Simulation summary

Crystal & Symmetry & System & Method & Calculated smallest direct gap [eV] \\
\hline
HfTiO4 & P-4m2 & on the lattice of HfZrO4 & GGA-PBEsol & 2.207 \\